First-principles data

Bi1 Sb1 Te3 (R3m, no. 160) was studied in r²SCAN+rVV10, where its elastic stiffness constant C11 equals 73.2 GPa, its elastic stiffness constant C12 equals 18.9 GPa, its elastic stiffness constant C13 equals 18.5 GPa, its elastic stiffness constant C33 equals 32.5 GPa, its elastic stiffness constant C44 equals 20.1 GPa and its elastic stiffness constant C14 equals -10.5 GPa.
B2 Mo1 Ni1 W1 (Imm2, no. 44) was studied in DFT (r2SCAN), where its main component V_zz of the EFG tensor at W equals 4.39 ×10²¹ V/m², its EFG asymmetry parameter η at the W site equals 0.43, its main component V_zz of the EFG tensor at Mo equals -2.15 ×10²¹ V/m², its EFG asymmetry parameter η at the Mo site equals 0.88, its abs(C_Q) for Mo equals 1.14 MHz and its highest zero-field quadrupole resonance frequency of the Mo nuclei equals 0.309 MHz.
Within DFT (r2SCAN), Pd2 Sn1 Sr1 (R-3m, no. 166) is found to have a shortest Pd–Sn distance of 2.70 angstrom and a shortest Sr–Pd distance of 3.10 angstrom.
Al1 Cr1 Zr1 (Imma, no. 74) was studied in DFT (r2SCAN), where its worst-axis resistivity scaling figure of merit ρ_0 × λ equals 39.5 ×10⁻¹⁶ Ω m² and its spin polarisation of the current equals -5 %.